First-principles data

C-alloyed anatase TiO2 with 1 C on the Ti sublattice per 8 formula units, stress-free, space group P1, the ideal anatase cell's axes a ≤ b, single domain at 0 K and fixed strain
functional: LDA
remark: the same calculation in r2SCAN+rVV10 missed its lab check; the cell is polar, so this may be a frozen ferroelectric's response
smallest principal value of the zero-frequency dielectric tensor: 20.6
principal static dielectric constant ε2 (ε1 ≤ ε2 ≤ ε3): 35.0
highest principal value of the static permittivity tensor: 38.3

perovskite SrHfO3, (001) film at 0% biaxial strain, space group Pnma, pseudocubic axes a ≤ b, single domain at 0 K and fixed strain
functional: r2SCAN+rVV10 with PBEsol's Born charges and ε∞
remark: not checked against measurements
smallest principal value of the zero-frequency dielectric tensor: 25.3
principal static dielectric constant ε2 (ε1 ≤ ε2 ≤ ε3): 28.6
highest principal value of the static permittivity tensor: 29.0

anatase TiO2 with 2 In for Ti and 2 interstitial H in 8 formula units, lowest arrangement found, stress-free, space group P1, the ideal anatase cell's axes a ≤ b, single domain at 0 K and fixed strain
functional: GGA-PBEsol
remark: the same calculation in r2SCAN+rVV10 missed its lab check
smallest principal value of the zero-frequency dielectric tensor: 21.5
principal static dielectric constant ε2 (ε1 ≤ ε2 ≤ ε3): 32.3
highest principal value of the static permittivity tensor: 70.8

MgO in the rock-salt structure with Be occupying 6 of the 16 Mg sites in the cell, lowest arrangement found, stress-free, space group P1, pseudocubic axes a ≤ b ≤ c, single domain at 0 K and fixed strain
functional: GGA-PBEsol
remark: the same calculation in r2SCAN+rVV10 missed its lab check; the rock-salt cell is probably only metastable; the rock-salt cell is far from its ideal form; r2SCAN+rVV10 misses the rise in permittivity seen in real (Be,Mg)O films
smallest principal value of the zero-frequency dielectric tensor: 6.74
principal static dielectric constant ε2 (ε1 ≤ ε2 ≤ ε3): 8.23
highest principal value of the static permittivity tensor: 19.3

Te-alloyed anatase TiO2 with 1 Te on the Ti sublattice per 8 formula units, stress-free, space group P-42m, the ideal anatase cell's axes a ≤ b, single domain at 0 K and fixed strain
functional: LDA
remark: the same calculation in r2SCAN+rVV10 missed its lab check; functionals disagree on whether it's polar; the gap is narrow, which makes responses unsure
smallest principal value of the zero-frequency dielectric tensor: 37.1
principal static dielectric constant ε2 (ε1 ≤ ε2 ≤ ε3): 96.5
highest principal value of the static permittivity tensor: 96.5

a (111) superlattice of rock-salt SrO and BaO, 1 and 1 cation planes in turn, stress-free, space group R-3m, pseudocubic axes a ≤ b ≤ c, single domain at 0 K and fixed strain
functional: LDA
remark: not checked against measurements
smallest principal value of the zero-frequency dielectric tensor: 32.5
principal static dielectric constant ε2 (ε1 ≤ ε2 ≤ ε3): 34.4
highest principal value of the static permittivity tensor: 34.4

rutile TiO2 supercell (12 formula units) containing 1 oxygen vacancy and 1 Pb substituting for Ti, lowest arrangement found, stress-free, space group Pm, the ideal rutile cell's axes a ≤ b, single domain at 0 K and fixed strain
functional: LDA
remark: the same calculation in r2SCAN+rVV10 missed its lab check; the rutile cell is partly reconstructed; the rutile cell can't hold a distortion that may lower it; the cell is polar, so this may be a frozen ferroelectric's response; undoped rutile TiO2 comes out much too soft
smallest principal value of the zero-frequency dielectric tensor: 79.3
principal static dielectric constant ε2 (ε1 ≤ ε2 ≤ ε3): 90.2
highest principal value of the static permittivity tensor: 275

TiO2 (anatase, 16 f.u.) with Ca on 1 of the Ti sites and 2 H in interstitial positions, lowest arrangement found, stress-free, space group C2, the ideal anatase cell's axes a ≤ b, single domain at 0 K and fixed strain
functional: LDA
remark: the same calculation in r2SCAN+rVV10 missed its lab check
smallest principal value of the zero-frequency dielectric tensor: 24.7
principal static dielectric constant ε2 (ε1 ≤ ε2 ≤ ε3): 42.5
highest principal value of the static permittivity tensor: 44.4

perovskite-type LaAlO3, (111) film at +2% biaxial strain, space group R-3c, pseudocubic axes a ≤ b ≤ c, single domain at 0 K and fixed strain
functional: GGA-PBEsol
remark: not checked against measurements
smallest principal value of the zero-frequency dielectric tensor: 27.7
principal static dielectric constant ε2 (ε1 ≤ ε2 ≤ ε3): 27.8
highest principal value of the static permittivity tensor: 30.3

Bi/Li-substituted SrTiO3 in the perovskite structure (1 Sr-site Bi and 1 Sr-site Li per 4 f.u.), lowest arrangement found, stress-free, space group Pm, pseudocubic axes a ≤ b ≤ c, single domain at 0 K and fixed strain
functional: r2SCAN+rVV10 with PBEsol's Born charges and ε∞
remark: this method missed its lab check; the cell is polar, so this may be a frozen ferroelectric's response; omits the quantum motion that keeps real SrTiO3 non-polar
smallest principal value of the zero-frequency dielectric tensor: 25.5
principal static dielectric constant ε2 (ε1 ≤ ε2 ≤ ε3): 72.3
highest principal value of the static permittivity tensor: 79.2

SrTiO3 (perovskite, 8 f.u. cell, 6 Y in place of Sr, 6 Al in place of Ti), one quasi-random cell, stress-free, space group Pm, pseudocubic axes a ≤ b ≤ c, single domain at 0 K and fixed strain
functional: r2SCAN+rVV10 with PBEsol's Born charges and ε∞
remark: this method missed its lab check; omits the quantum motion that keeps real SrTiO3 non-polar
smallest principal value of the zero-frequency dielectric tensor: 20.8
principal static dielectric constant ε2 (ε1 ≤ ε2 ≤ ε3): 23.1
highest principal value of the static permittivity tensor: 26.0

(Al, Ta) co-doped rutile TiO2 with 1 Al and 1 Ta on Ti sites in 8 formula units, lowest arrangement found, (101) film clamped to the lattice of RuO2, space group P1, the ideal rutile cell's axes, single domain at 0 K and fixed strain
functional: GGA-PBEsol
remark: the same calculation in r2SCAN+rVV10 missed its lab check; for one orientation of the dopants; undoped rutile TiO2 comes out much too soft
smallest principal value of the zero-frequency dielectric tensor: 81.0
principal static dielectric constant ε2 (ε1 ≤ ε2 ≤ ε3): 94.3
highest principal value of the static permittivity tensor: 166

perovskite SrTiO3/CaHfO3 (111) superlattice, 1 and 1 cation planes in turn, stress-free, space group Pc, pseudocubic axes a ≤ b ≤ c, single domain at 0 K and fixed strain
functional: GGA-PBEsol
remark: the same calculation in r2SCAN+rVV10 missed its lab check; the cell is polar, so this may be a frozen ferroelectric's response; omits the quantum motion that keeps real SrTiO3 non-polar
smallest principal value of the zero-frequency dielectric tensor: 48.0
principal static dielectric constant ε2 (ε1 ≤ ε2 ≤ ε3): 53.1
highest principal value of the static permittivity tensor: 57.1

a (110) superlattice of rock-salt MgO and BeO, 4 and 2 cation planes in turn, stress-free, space group P21, pseudocubic axes a ≤ b, single domain at 0 K and fixed strain
functional: LDA
remark: not checked against measurements; r2SCAN+rVV10 misses the rise in permittivity seen in real (Be,Mg)O films
smallest principal value of the zero-frequency dielectric tensor: 7.12
principal static dielectric constant ε2 (ε1 ≤ ε2 ≤ ε3): 11.9
highest principal value of the static permittivity tensor: 14.0

Ruddlesden–Popper (RP) compound Sr2TiO4, (001) film at +3% biaxial strain, space group Fmm2, the ideal Ruddlesden-Popper cell's axes a ≤ b, single domain at 0 K and fixed strain
functional: r2SCAN+rVV10 with PBEsol's Born charges and ε∞
remark: this method missed its lab check; functionals give different space groups; the cell is polar, so this may be a frozen ferroelectric's response
smallest principal value of the zero-frequency dielectric tensor: 16.2
principal static dielectric constant ε2 (ε1 ≤ ε2 ≤ ε3): 72.5
highest principal value of the static permittivity tensor: 156

rutile TiO2 with 2 La for Ti and 1 O vacancy in 8 formula units, lowest arrangement found, (110) film at -2% biaxial strain, space group P1, the ideal rutile cell's axes a ≤ b, single domain at 0 K and fixed strain
functional: r2SCAN+rVV10 with PBEsol's Born charges and ε∞
remark: this method missed its lab check; the rutile cell is probably only metastable; the rutile cell is partly reconstructed; for one orientation of the dopants; undoped rutile TiO2 comes out much too soft
smallest principal value of the zero-frequency dielectric tensor: 13.5
principal static dielectric constant ε2 (ε1 ≤ ε2 ≤ ε3): 26.9
highest principal value of the static permittivity tensor: 29.1

TiO2 with a rutile-type crystal structure, (110) film strained 25% of the way to the lattice of RhO2, space group Cmmm, the ideal rutile cell's axes a ≤ b, single domain at 0 K and fixed strain
functional: LDA
remark: the same calculation in r2SCAN+rVV10 missed its lab check; undoped rutile TiO2 comes out much too soft
smallest principal value of the zero-frequency dielectric tensor: 196
principal static dielectric constant ε2 (ε1 ≤ ε2 ≤ ε3): 274
highest principal value of the static permittivity tensor: 560

rutile cell of 8 TiO2 formula units with 1 Ti replaced with Al and 1 H inserted interstitially, lowest arrangement found, (110) film clamped to the lattice of IrO2, space group P1, the ideal rutile cell's axes a ≤ b, single domain at 0 K and fixed strain
functional: GGA-PBEsol
remark: the same calculation in r2SCAN+rVV10 missed its lab check; the cell is polar, so this may be a frozen ferroelectric's response; undoped rutile TiO2 comes out much too soft
smallest principal value of the zero-frequency dielectric tensor: 41.7
principal static dielectric constant ε2 (ε1 ≤ ε2 ≤ ε3): 65.9
highest principal value of the static permittivity tensor: 83.3

rutile TiO2 with 2 Ti replaced by V and 2 O by N in a supercell of 8 formula units, lowest arrangement found, stress-free, space group P1, the ideal rutile cell's axes a ≤ b, single domain at 0 K and fixed strain
functional: LDA
remark: the same calculation in r2SCAN+rVV10 missed its lab check; the cell is polar, so this may be a frozen ferroelectric's response; undoped rutile TiO2 comes out much too soft
smallest principal value of the zero-frequency dielectric tensor: 66.8
principal static dielectric constant ε2 (ε1 ≤ ε2 ≤ ε3): 75.6
highest principal value of the static permittivity tensor: 96.0

rutile TiO2 with 2 Y for Ti and 1 O vacancy in 8 formula units, lowest arrangement found, (101) film clamped to the lattice of SnO2, space group P1, the ideal rutile cell's axes, single domain at 0 K and fixed strain
functional: r2SCAN+rVV10 with PBEsol's Born charges and ε∞
remark: this method missed its lab check; undoped rutile TiO2 comes out much too soft
smallest principal value of the zero-frequency dielectric tensor: 13.6
principal static dielectric constant ε2 (ε1 ≤ ε2 ≤ ε3): 43.9
highest principal value of the static permittivity tensor: 47.0

perovskite-type SrSnO3, (001) film at +3% biaxial strain, space group Pnma, pseudocubic axes a ≤ b, single domain at 0 K and fixed strain
functional: LDA
remark: not checked against measurements
smallest principal value of the zero-frequency dielectric tensor: 15.9
principal static dielectric constant ε2 (ε1 ≤ ε2 ≤ ε3): 17.5
highest principal value of the static permittivity tensor: 21.1

perovskite SrTiO3 with 1 La for Sr and 1 Al for Ti in 4 formula units, lowest arrangement found, (001) film at +2% biaxial strain, space group P1, pseudocubic axes a ≤ b, single domain at 0 K and fixed strain
functional: r2SCAN+rVV10 with PBEsol's Born charges and ε∞
remark: this method missed its lab check; functionals disagree on how polar it is; for one orientation of the dopants; the cell is polar, so this may be a frozen ferroelectric's response; omits the quantum motion that keeps real SrTiO3 non-polar
smallest principal value of the zero-frequency dielectric tensor: 50.9
principal static dielectric constant ε2 (ε1 ≤ ε2 ≤ ε3): 144
highest principal value of the static permittivity tensor: 230

perovskite-type BaSnO3, (110) film at +2% biaxial strain, space group Cmmm, pseudocubic axes a ≤ b, single domain at 0 K and fixed strain
functional: r2SCAN+rVV10 with PBEsol's Born charges and ε∞
remark: not checked against measurements
smallest principal value of the zero-frequency dielectric tensor: 18.1
principal static dielectric constant ε2 (ε1 ≤ ε2 ≤ ε3): 21.1
highest principal value of the static permittivity tensor: 22.7

rutile TiO2 with 2 Y for Ti and 1 O vacancy in 24 formula units, lowest arrangement found, stress-free, space group P1, the ideal rutile cell's axes a ≤ b, single domain at 0 K and fixed strain
functional: GGA-PBEsol
remark: the same calculation in r2SCAN+rVV10 missed its lab check; the rutile cell can't hold a distortion that may lower it; a very soft mode makes the permittivity uncertain along one axis; the cell is polar, so this may be a frozen ferroelectric's response; undoped rutile TiO2 comes out much too soft
smallest principal value of the zero-frequency dielectric tensor: 46.9
principal static dielectric constant ε2 (ε1 ≤ ε2 ≤ ε3): 93.8
highest principal value of the static permittivity tensor: 393

rutile TiO2 with 1 Zn for Ti and 2 Ta for Ti in 8 formula units, lowest arrangement found, stress-free, space group Imm2, the ideal rutile cell's axes a ≤ b, single domain at 0 K and fixed strain
functional: r2SCAN+rVV10 with PBEsol's Born charges and ε∞
remark: this method missed its lab check; functionals disagree on whether it's polar; the cell is polar, so this may be a frozen ferroelectric's response; undoped rutile TiO2 comes out much too soft
smallest principal value of the zero-frequency dielectric tensor: 142
principal static dielectric constant ε2 (ε1 ≤ ε2 ≤ ε3): 163
highest principal value of the static permittivity tensor: 241

anatase TiO2 with 4 Te for Ti in 8 formula units, one quasi-random cell, stress-free, space group P1, the ideal anatase cell's axes a ≤ b, single domain at 0 K and fixed strain
functional: LDA
remark: the same calculation in r2SCAN+rVV10 missed its lab check; the anatase cell is partly reconstructed; functionals give different forms of the anatase cell; the cell is polar, so this may be a frozen ferroelectric's response
smallest principal value of the zero-frequency dielectric tensor: 25.8
principal static dielectric constant ε2 (ε1 ≤ ε2 ≤ ε3): 31.0
highest principal value of the static permittivity tensor: 50.1

SrTiO3 (perovskite, 4 f.u.) with Nd-for-Sr substitution (×2) and Sr vacancy (×1), lowest arrangement found, stress-free, space group Cm, pseudocubic axes a ≤ b ≤ c, single domain at 0 K and fixed strain
functional: r2SCAN+rVV10 with PBEsol's Born charges and ε∞
remark: this method missed its lab check; a very soft mode makes the permittivity uncertain along one axis; functionals disagree over twofold along one direction; the cell is polar, so this may be a frozen ferroelectric's response; omits the quantum motion that keeps real SrTiO3 non-polar
smallest principal value of the zero-frequency dielectric tensor: 95.6
principal static dielectric constant ε2 (ε1 ≤ ε2 ≤ ε3): 132
highest principal value of the static permittivity tensor: 328

(Al, Sb) co-doped rutile TiO2 with 1 Al and 1 Sb on Ti sites in 8 formula units, lowest arrangement found, stress-free, space group Imm2, the ideal rutile cell's axes a ≤ b, single domain at 0 K and fixed strain
functional: LDA
remark: the same calculation in r2SCAN+rVV10 missed its lab check; functionals disagree on whether it's polar; undoped rutile TiO2 comes out much too soft
smallest principal value of the zero-frequency dielectric tensor: 74.0
principal static dielectric constant ε2 (ε1 ≤ ε2 ≤ ε3): 101
highest principal value of the static permittivity tensor: 128

rutile TiO2 supercell (16 formula units) containing 1 oxygen vacancy and 2 Al substituting for Ti, lowest arrangement found, (110) film clamped to the lattice of IrO2, space group Cm, the ideal rutile cell's axes a ≤ b, single domain at 0 K and fixed strain
functional: r2SCAN+rVV10 with PBEsol's Born charges and ε∞
remark: this method missed its lab check; the rutile cell can't hold a distortion that may lower it; for one orientation of the dopants; the cell is polar, so this may be a frozen ferroelectric's response; undoped rutile TiO2 comes out much too soft
smallest principal value of the zero-frequency dielectric tensor: 49.3
principal static dielectric constant ε2 (ε1 ≤ ε2 ≤ ε3): 79.9
highest principal value of the static permittivity tensor: 105

rutile TiO2 with 2 Sc for Ti and 2 Sb for Ti in 8 formula units, lowest arrangement found, stress-free, space group C2/m, the ideal rutile cell's axes a ≤ b, single domain at 0 K and fixed strain
functional: GGA-PBEsol
remark: the same calculation in r2SCAN+rVV10 missed its lab check; undoped rutile TiO2 comes out much too soft
smallest principal value of the zero-frequency dielectric tensor: 32.7
principal static dielectric constant ε2 (ε1 ≤ ε2 ≤ ε3): 33.7
highest principal value of the static permittivity tensor: 62.2

rutile TiO2 supercell (16 formula units) containing 1 oxygen vacancy and 1 Ca substituting for Ti, lowest arrangement found, stress-free, space group Fmm2, the ideal rutile cell's axes a ≤ b, single domain at 0 K and fixed strain
functional: LDA
remark: the same calculation in r2SCAN+rVV10 missed its lab check; the rutile cell can't hold a distortion that may lower it; the cell is polar, so this may be a frozen ferroelectric's response; undoped rutile TiO2 comes out much too soft
smallest principal value of the zero-frequency dielectric tensor: 40.4
principal static dielectric constant ε2 (ε1 ≤ ε2 ≤ ε3): 134
highest principal value of the static permittivity tensor: 242

perovskite SrTiO3 with 1 Zn for Ti and 2 Nb for Ti in 4 formula units, lowest arrangement found, stress-free, space group P1, pseudocubic axes a ≤ b ≤ c, single domain at 0 K and fixed strain
functional: r2SCAN+rVV10 with PBEsol's Born charges and ε∞
remark: this method missed its lab check; a very soft mode makes the permittivity uncertain along one axis; the cell is polar, so this may be a frozen ferroelectric's response; omits the quantum motion that keeps real SrTiO3 non-polar
smallest principal value of the zero-frequency dielectric tensor: 48.5
principal static dielectric constant ε2 (ε1 ≤ ε2 ≤ ε3): 65.0
highest principal value of the static permittivity tensor: 324